Computed values

trigonal CaCuFeF₆ (space group P-31c) / r2SCAN / largest atomic spin magnetic moment 4.140 μB
Sr2RuSnO6 (space group P4/mbm) / SevenNet-0 (machine-learned potential) / average volume per atom 13.2 Å3/atom
rhombohedral Zr₇Co₆ (space group R-3m) / PBEsol / density of states within about 0.4 eV of the Fermi energy 0.985 states/eV per atom
orthorhombic ScSn₂BiO₆ (space group Imm2), pressurized to 6 GPa / PBE / reciprocal of the direction-averaged inverse hole effective mass 0.774 mₑ
orthorhombic LaNiGa₂ (space group Cmmm), uniaxial strain ∥ [010]: +1.2% / PET-OMat-S (machine-learned potential) / average volume per atom 20.1 Å3/atom
Sr2NbTiO6 (space group P4/mmm), +0.8% uniaxial strain along [001] / PET-MAD-S 1.6 (machine-learned potential) / energy relative to the unstrained structure 0.679 meV per atom / uniaxial stress σ (positive in tension) 2.183 GPa
FeRu (space group Pm-3m) / PBEsol / average volume per atom 12.4 Å3/atom
trigonal GeTi₃C₃Sn (space group P3m1) / r2SCAN / calculated bandgap 0.00 eV
monoclinic LaYTa₂O₈ (space group C2) / SevenNet-l3i5 (machine-learned potential) / ΔEf -3.24 eV per atom
orthorhombic HfTi₃Se₅O₃ (space group Pmm2) / PBEsol / density of states within about 0.4 eV of the Fermi energy 0.270 states/eV per atom
ZrW5N6 (space group C2/m) / PET-OMat-S (machine-learned potential) / ΔEf -0.23 eV per atom
cubic BaCaFeH₆ (space group F-43m) / PBE / average volume per atom 11.8 Å3/atom
SnSiO4 (space group P63) / MACE-MPA-0 (machine-learned potential) / lowest zone-centre optic mode frequency (negative when imaginary) -66.23 cm-1
monoclinic Ni₂GeSi (space group P2₁/c) / MACE-MPA-0 (machine-learned potential) (remark: without LO-TO splitting) / highest Γ-point phonon frequency 364 cm-1
tetragonal ErS₂ (space group P4/nmm) / LDA (VWN) (remark: doubtful) / density of states within about 0.2 eV of the Fermi energy 3.154 states/eV per atom / spin polarization ratio near the Fermi energy -95.21 %
tetragonal SrNi₂Ge₂ (space group I4/mmm), pressurized to 3 GPa / PBEsol / density of states within about 0.2 eV of the Fermi energy 0.650 states/eV per atom
tetragonal VNb₂GeSi₅ (space group I4mm), pressurized to 3 GPa / PBE / lattice parameter along the a axis 3.238 Å / c 24.43 Å / mass per unit volume 5.830 g/cm3 / average distance from each atom to its closest neighbor 2.626 Å / minimum first-shell coordination distance d_min of Si 2.573 Å / maximum distance from Si to its first-shell neighbors 2.817 Å
PtNi2 (space group I4/mmm) / rev-vdW-DF2 / ΔEf -0.03 eV per atom
tetragonal VW₂Ge₃Si₃ (space group I4mm) / PBEsol / density of states within about 0.2 eV of the Fermi energy 0.301 states/eV per atom
tetragonal Li₆O₂ClBr (space group P4/mmm), (001) plane strained biaxially by -2% / MACE-MPA-0 (machine-learned potential) / average volume per atom 12.1 Å3/atom
LaScNb2O8 (space group I-4), -3% uniaxial strain along [001] / MACE-MPA-0 (machine-learned potential) / average volume per atom 12.8 Å3/atom
L12 MgAg₃ (space group Pm-3m), (001) plane strained biaxially by +1% / WC / density of states within about 0.2 eV of the Fermi energy 0.287 states/eV per atom / mean magnitude of the group velocity on the Fermi surface 12.36 10⁵ m/s
rhombohedral BaBi₂HfO₆ (space group R32), pressurized to 6 GPa / PBEsol / average volume per atom 15.5 Å3/atom
tungsten diselenide, two-dimensional crystal / HSE06 / electron affinity χ 3.28 eV